[r²SCAN+rVV10] Si2Se3 [R-3]: net magnetic moment μ = 0.00 μB per atom
[r²SCAN+rVV10] Ta2NiO4Se2 [C2/c]: mass per unit volume = 7.67 g cm⁻³, signed distance to the hull of all other phases (positive above) = 66 meV/atom, E_coh = 6.38 eV atom⁻¹
[r²SCAN] Ti3SiC [Cmcm]: calculated band gap = 0.00 eV
[GGA-PBEsol] Zr12MnAu3 [Fm-3]: B_0 = 121 GPa
[r²SCAN+U+rVV10] CoSbF6 [P-1]: calculated band gap = 3.71 eV
[r²SCAN] SrGa2Si2 [Pnma], spin-unpolarized: E_f = -0.32 eV atom⁻¹
[r²SCAN] FeAlGe2 [Cmmm]: atomic volume = 15.7 Å³/atom
[r²SCAN] Zr3Cu5 [C2], spin-unpolarized: mass per unit volume = 7.71 g cm⁻³, E_coh = 4.65 eV atom⁻¹, total DOS at the Fermi energy = 0.734 per eV per atom
[r²SCAN+rVV10] RbOCN [Pbcm], (100) surface: surface energy γ = 0.25 J/m2
[r²SCAN] Ti4RuGe [C2/m]: E_f = -0.55 eV atom⁻¹
[r²SCAN] WMo2N [P2_1/m]: net magnetic moment μ = 0.00 μB per atom
[r²SCAN] V7Tc7Ni3Al4B14(113) [Amm2], spin-unpolarized: surface energy γ = 2.44 J/m2
[r²SCAN] CsFeMoO5 [P2_1]: B_0 = 13 GPa
[r²SCAN+U] MnHfN2 [P3m1]: shear modulus = 75 GPa, Young's modulus (Y) = 199 GPa
[r²SCAN+rVV10] Zn3InBi3 [P-1]: mass per unit volume = 8.74 g cm⁻³, signed distance to the hull of all other phases (positive above) = 31 meV/atom, E_coh = 2.17 eV atom⁻¹, total DOS at the Fermi energy = 0.21 per eV per atom
[r²SCAN+DMFT at 600 K with a fixed double counting] Nb3Al2C [P4132]: DMFT magnetic-ion character of the band-edge states (lesser of the two edge values, 0 if there is no gap or a broad band defines it) = 0.00 %
[r²SCAN] silver indium sulfide [R-3m]: mass per unit volume = 5.96 g cm⁻³, signed distance to the hull of all other phases (positive above) = 47 meV/atom; vs expt.: AgInS2 (chalcopyrite, I-42d): density = 5 g/cm³ (X-ray)
[r²SCAN+rVV10] LaHfNbO5 [Pca21]: atomic volume = 13.5 Å³/atom
[r²SCAN] NiInC [P-3m1]: mass per unit volume = 6.98 g cm⁻³, signed distance to the hull of all other phases (positive above) = 74 meV/atom, E_coh = 4.96 eV atom⁻¹, total DOS at the Fermi energy = 0.25 per eV per atom
[r²SCAN+U] Fe3InRh2O9 [R-3c]: shear modulus = 78 GPa, Young's modulus (Y) = 207 GPa
[GW (G0W0@r²SCAN)] SrGa2GeSiO8 [C2/c]: calculated band gap = 6.64 eV
[r²SCAN] Ti3Rh5 [Pbam]: net magnetic moment μ = 0.00 μB per atom
[r²SCAN] AmCo2 [I4_1/amd]: largest atomic magnetic moment = 6.39 μB, saturation magnetization = 1.01 T, abs(P(E_F)) = 86 %, E(lowest non-FM order) − E(FM) = 83 meV per magnetic atom
[r²SCAN+U] AlVO(BO3) [P2_1/c]: mass per unit volume = 3.97 g cm⁻³, signed distance to the hull of all other phases (positive above) = 14 meV/atom
[r²SCAN] kaliochalcite (KCu2H3S2O10): maximum altermagnetic spin splitting = 0.18 eV, average altermagnetic spin splitting = 0.031 eV, energy of the lowest non-altermagnetic order relative to the lowest altermagnetic order = 0.2 meV per magnetic atom
[r²SCAN+U] Ni2WO6 [C2/c] (remark: the magnetic order is undecided): largest atomic magnetic moment = 1.78 μB, saturation magnetization = 0.00 T, abs(P(E_F)) = 0.00 %, E(lowest non-FM order) − E(FM) = 0.0 meV per magnetic atom
[r²SCAN+rVV10] SbBr(101) [P2_1/m]: surface energy γ = 0.17 J/m2
[r²SCAN] BaCrMoTe4 [Pnma]: calculated direct band gap = 0.36 eV
[r²SCAN] Mg2(CH2O2N)(BO3) [Ama2]: mass per unit volume = 1.75 g cm⁻³, signed distance to the hull of all other phases (positive above) = 59 meV/atom, E_coh = 5.31 eV atom⁻¹
[HSE] LiCaCuS2 [P3m1]: calculated direct band gap = 3.05 eV
[r²SCAN+rVV10] phosphorus monoxide [P-1]: mass per unit volume = 2.65 g cm⁻³, signed distance to the hull of all other phases (positive above) = 33 meV/atom, E_coh = 4.68 eV atom⁻¹
[r²SCAN] Hf3O4 [Imm2]: mass per unit volume = 11.15 g cm⁻³, signed distance to the hull of all other phases (positive above) = 121 meV/atom, E_coh = 7.50 eV atom⁻¹, total DOS at the Fermi energy = 0.05 per eV per atom